Simulation summary

formula, case, functional, remark, energy measured from the phase-separated perovskites 0.75 SrZrO3 + 0.25 CaZrO3 [meV per formula unit]
perovskite-phase SrZrO3 with Ca occupying 2 of the Sr sites in 8 formula units, "one quasi-random structure, cell and atomic positions fully optimized", HSE06 on r2SCAN+rVV10 geometries, not checked against measurements, 34.9